| crystal | space group | system | functional | remark | result |
|---|---|---|---|---|---|
| first intermediate in the aqueous cleavage of the Si-O bond of Si(OSi(OH)3)(OH)2-OSi(OH)3 (a cluster model of SiO2) by HF2⁻ | - | 3 further explicit waters, etchant at 1 mol/L, associative path; at this point: adduct | ωB97M-V/SMD//B3LYP-D4 | - | Si-O Wiberg bond order (bond to the leaving group) 0.55; intrinsic atomic orbital charge on the central Si 1.92 e; intrinsic atomic orbital charge on the leaving O -1.05 e; Si-F Wiberg bond order (new bond) 0.48 |
| reaction AlH(dmap)* → AlH* + dmap* on Cu(111) | - | dmap: 1-dimethylamino-2-propoxide | harmonic transition-state theory on RPBE//rev-vdW-DF2 | the saddle has no imaginary mode on a rigid slab; DFT didn't follow the whole path | log10 of the forward rate constant in s⁻¹ (200 °C) -11.7; log10 of the forward rate constant in s⁻¹ (300 °C) -7.4; log10 of the forward rate constant in s⁻¹ (400 °C) -4.4; log10 of the backward rate constant in s⁻¹ (300 °C, per site at unit coverages) 10.3 |
| isolated Pt adatom on Pd(111) | - | - | DFT-PBEsol | - | distance to the nearest Pd atom (at the easiest hop's saddle) 2.47 Å; height above the clean surface's outermost atom (at the easiest hop's saddle) 1.85 Å; Bader charge (at the easiest hop's saddle) -0.14 e; magnitude of its Hirshfeld spin moment (at the easiest hop's saddle) 0.00 μB |
| amorphous 2:2:1 indium-gallium-zinc oxide | - | Ga atom (bonded to 4 O at 1.84 to 1.88 Å), pristine, quenched model 2 | LAK on r2SCAN geometries | such values missed their lab check; a learned potential made the glass | quadrupole coupling C_Q of ⁷¹Ga 9.0 MHz |
| CH3OH* → CH3O* + H* on Rh(111) precovered with 6.0 CO/nm² | - | A = 1.01 nm² | harmonic transition-state theory on RPBE//rev-vdW-DF2 | any barrier to entering the layer is left out | log10 of the reaction probability per collision from the gas (300 °C, if the layer doesn't block it) -10.3 |
| rutile (TiO2) | - | Si incorporated on the O sublattice (Si_O), atoms exchanged with reservoirs of the pure elements | hybrid DFT (HSE06) | an unsure finite-size correction; not checked against measurements | formation energy with Fermi level in mid gap -4.78 eV; most stable charge with Fermi level in mid gap 6 e; formation energy with Fermi level at valence band top (charge +6) -15.01 eV |
| β-PtI2 | P21/c | - | r2SCAN+rVV10//rev-vdW-DF2 | not checked against measurements | formation energy (from solid Pt and I₂ gas) -0.44 eV per atom |
| a shorted capacitor of polar (Pca21) Hf0.5Zr0.5O2 (001) between Ir(111) electrodes | - | 8 cation planes thick, ordered alloy, fcc Ir strained to fit the film, abrupt single-domain model, polarization counted from cubic fluorite, planes counted from the interface that the polarization points away from | r2SCAN+rVV10 | not checked against measurements; the electrode is strained by up to 6.7% | out-of-plane polar cation-anion offset in cation plane 2 0.29 Å; out-of-plane polar cation-anion offset in cation plane 3 0.30 Å; out-of-plane polar cation-anion offset in cation plane 4 0.31 Å; out-of-plane polar cation-anion offset in cation plane 5 0.31 Å; out-of-plane polar cation-anion offset in cation plane 6 0.32 Å; out-of-plane polar cation-anion offset in cation plane 7 0.34 Å |
| one added water molecule (whole or as two hydroxyls) in amorphous In-Ga oxide (In:Ga = 1:5) | - | at a site beside a void where it rests at charge 0 as two hydroxyls, with O bonded to Ga at 1.92 Å, Ga at 2.02 Å, and O bonded to In at 2.18 Å, In at 2.21 Å | DFT (r2SCAN) | a learned potential made the glass; not checked against measurements, and a related check on crystals missed; one site in one model | energy as two hydroxyls less that as the whole molecule -0.91 eV |
| bare TiSi2 (C54) (001) | - | HfI4 adsorbed, supercell area of 1.57 nm² | rev-vdW-DF2//r2SCAN+rVV10 | not checked against measurements; the slab has a lower form | molecular adsorption energy (negative if bound) -4.61 eV |
| the gas-phase reaction Rh(hfac)(cod) → Rh(cod) + hfac | - | cod: 1,5-cyclooctadiene, hfac: hexafluoroacetylacetonato | a collision-limit estimate on ωB97M(2)//PBE0-D3(BJ) | not checked against measurements | log10 of an upper bound on the high-pressure rate constant in s⁻¹ (200 °C) -31.5; log10 of an upper bound on the high-pressure rate constant in s⁻¹ (300 °C) -22.1; log10 of an upper bound on the high-pressure rate constant in s⁻¹ (400 °C) -15.6 |
| the reaction W(N(CH3)2)* → W* + N(CH3)2* on W(110) | - | - | rev-vdW-DF2 | this method puts whole depositions too far uphill | reaction energy (each species adsorbed separately) -0.12 eV |
| amorphous 2:1:1 indium-gallium-zinc oxide | - | O atom (bonded to 2 In, 1 Ga and 1 Zn; 3.29 Å from the defect) at interstitial H (charge +1; as a hydroxyl; nearest metals In at 2.6 Å, Ga at 2.6 Å, In at 2.7 Å, Ga at 2.8 Å and In at 2.8 Å) | LAK on r2SCAN geometries | such values missed their lab check; a learned potential made the glass | quadrupole coupling C_Q of ¹⁷O 2.39 MHz |
| gaseous SnHMe3 | - | name: hydridotrimethyltin | ωB97M-V//ωB97X-D3(BJ) | not checked against measurements | vertical ionization energy 9.88 eV; adiabatic ionization energy 8.87 eV |
| reactant complex of the gas-phase oxidative addition MoCp(CO)(NO) + CH3OH → MoH(CH3O)Cp(CO)(NO) | - | S = 0 | ωB97M-V//ωB97X-D3(BJ) (ωB97X-V for some structures) | not checked against measurements | enthalpy at 298 K relative to the separated reactants -107.6 kJ/mol |
| diamond cubic Si | Fd-3m | Ge on Si's site next to interstitial Co, charge +1, spin 1, about C2v symmetry, nucleus: Si with 4 Si at 2.36 to 2.39 Å and 1 Co at 2.73 Å, 2.73 Å from the atom with the most spin | PBEsol on HSE06 geometries | the isotropic part lacks core polarization | isotropic ²⁹Si hyperfine coupling a -6.22 MHz; axial ²⁹Si hyperfine coupling b (A∥ = a + 2b) 1.13 MHz |
| MgCp2 adsorbed on hydroxylated wurtzite ZnO(10-10), with 3.0 terminal OH, 3.0 bridging OH and 3.0 H2O per nm² | - | 0.75 intact molecules per nm² | RPBE-D3//r2SCAN+rVV10 | not checked against measurements; partly dissociated, with a bond stretched by over 18%; the gap nearly closes, so it's sensitive to the cell and method; a bond of the surface opens | adsorption energy (negative if bound) -1.42 eV |
| wet-etch reaction in which aqueous HF2⁻ breaks the Si-Si bond of silicon modeled as a Si(SiH3)2(OH)-SiH3 cluster | - | 6 additional explicit H₂O, etchant at 1 mol L⁻¹, associative reaction path | ωB97M-V/SMD//B3LYP-D4 | this method missed its lab check; the change with temperature is unreliable | Gibbs energy barrier at 80 °C (largest rise from the reactants or any minimum reached first) 94.3 kJ/mol; log10 of the Eyring rate per bond in s⁻¹ (80 °C, 1 mol/L of etchant) -1.1 |
| amorphous 1:3:2 indium-gallium-zinc oxide | - | O atom (bonded to 2 Ga and 1 Zn at 1.81 to 2.07 Å) (the lower in coupling of 2 such), pristine, quenched model 7 | HSE06 on r2SCAN geometries | such values missed their lab check; a learned potential made the glass | quadrupole coupling C_Q of ¹⁷O 4.08 MHz |
| Si3N4-on-silicon system with (111) substrate orientation | - | Si atom (bonded to 4 N at 1.73 to 1.74 Å; 5.5 Å into the amorphous Si3N4 from the interface) in a stack | r2SCAN ΔSCF on HSE06 geometries | atoms' shifts narrowly missed their lab check; one small model of the interface; the frozen core made Si's shifts 12% too large in test molecules; includes this model's interface dipole | core-level Si 2p binding-energy shift (relative to the mean line inside the Si) 2.61 eV |
| gas-phase ligand exchange Ru(Me-amd)2(CO)2 + Si2H6 → RuH(Me-amd)(CO)2 + CH3NC(CH3)N(CH3)SiH2SiH3 | - | Me-amd: N,N'-dimethylacetamidinate | ωB97X-D3(BJ) (ωB97X-V for some structures) | - | reaction entropy at 298 K and 1 bar 26.8 J/(mol K); zero-point contribution to the reaction enthalpy 4.8 kJ/mol |
| reaction Ir(acac)* → Ir* + acac* on Al/Ir-terminated IrAl(110) | - | acac: acetylacetonate | r2SCAN+rVV10//rev-vdW-DF2 | this method puts whole depositions too far uphill | reaction energy (each species adsorbed separately) 0.25 eV |
| the aqueous cleavage of the Ga-N bond of GaCl2(H2O)-NH2 (a cluster model of GaN) by H3PO4 | - | 3 further explicit waters, etchant at 1 mol/L, a path on which the metal first binds the new group | LC-ωPBE-D3(BJ)/SMD//B3LYP-D4 | this method missed its lab check; includes the metal's uptake of water; the metal may hold too few waters | Gibbs energy of the reactant complex relative to the separated reactants (25 °C) 19.7 kJ/mol; Gibbs energy of the intermediate relative to the separated reactants (with the bond whole and a new group other than water on the metal, 25 °C) -7.4 kJ/mol; Gibbs energy of the second transition state relative to the separated reactants (Ga-N breaks, 25 °C) 56.6 kJ/mol; Gibbs energy of the product complex relative to the separated reactants (25 °C) -15.9 kJ/mol |
| amorphous Ta2O5 with 4.7 OH per nm² | - | reaction [C6H6N]* + Ru(tmm)(CO)3 → [C6H6N]Ru(tmm)(CO)2* + CO (Ru(tmm)(CO)3 = tricarbonyl(trimethylenemethane)ruthenium) at a full inhibitor layer of aniline (bound by aniline + OH* → C6H6N* + H2O; 3.9 per nm²), 1.27 nm² cell, gas at 10 Pa | transition-state theory on rev-vdW-DF2//r2SCAN+rVV10 | not checked against measurements; one patch of a glass that a learned potential made; the slab has a lower form; with estimated vibrations | log10 of the net rate per site in s⁻¹, ignoring competing reactions (150 °C) -27.0; log10 of the net rate per site in s⁻¹, ignoring competing reactions (250 °C) -22.0; log10 of the net rate per site in s⁻¹, ignoring competing reactions (350 °C) -18.6 |
| gas-phase dissociative ionization e⁻ + Ru(allyl)I → RuI⁺ + allyl + 2 e⁻ | - | - | ωB97M-V//ωB97X-D3(BJ) | not checked against measurements | thermochemical threshold energy at 0 K 10.93 eV |
| single Na atom on freestanding 1H-NbS2 monolayer with one S vacancy in the top S layer | - | at the top of the penetration barrier | rev-vdW-DF2 | - | deformation energy of the sheet 3.76 eV |
| isolated neutral Sb–Pt atom pair | - | head-on impact, CM-frame energies, lowest electronic state obtained | scalar-relativistic ωB97M-V | not checked against measurements; lacks spin-orbit coupling, which matters here | distance of closest approach (at 1 eV) 1.920 Å; distance of closest approach (at 3 eV) 1.854 Å; distance of closest approach (at 10 eV) 1.711 Å; distance of closest approach (at 30 eV) 1.520 Å; distance of closest approach (at 100 eV) 1.265 Å |
| NiAl | Pm-3m | Ga diffusion by exchange with a vacancy, replacing nickel, with a nickel-site vacancy as its partner | optB86b-vdW on r2SCAN geometries | not checked against measurements; an upper bound; activation energies built on it missed their lab check | migration barrier (in all three dimensions) 2.57 eV; top of the highest hop in which the guest moves (above the lowest guest-vacancy pair) 1.04 eV |
| the (10-12)[1-210] symmetric tilt grain boundary in hcp Hf | - | - | DFT (r2SCAN) | - | shortest Hf-Hf distance 3.00 Å |
| RuCp(CO) adsorbed on Ru(0001) | - | - | rev-vdW-DF2 | this method missed its lab check | formation energy (against Ru(s), CH4(g), H2O(g) and H2(g)) 5.71 eV |
| gas-phase dissociation Mg(NH2)(OiPr) → Mg(NH2) + OiPr | - | - | PBE0-D3(BJ)//ωB97X-D3(BJ) | not checked against measurements | bond dissociation energy at 0 K 3.89 eV |
| surface reaction SiFI(a) → SiF(a) + I(a) over PtSi(011) | - | - | non-spin-polarized r2SCAN+rVV10//rev-vdW-DF2 | the same calculation in rev-vdW-DF2 missed its lab check; these minima needn't be the lowest | forward barrier from the local minimum just before the transition state 0.061 eV; reverse barrier from the local minimum just after the transition state 0.657 eV |